orthorhombic germanium monoselenide was studied in strained cells' levels (r²SCAN, without spin-orbit coupling), where its valence-band deformation potential equals 2.3 eV.
tetragonal zircon BiVO4 (I41/amd) was studied in r²SCAN+rVV10, where its K0 equals 130 GPa. Experiment gives BiVO4 (C2/c) a bulk modulus of 150 GPa.